First-principles data

Compound & Symmetry & Method & Net moment [μB/atom] \\
\hline
cubic La4CuIn12 & Im-3m & r2SCAN meta-GGA & 0.0 \\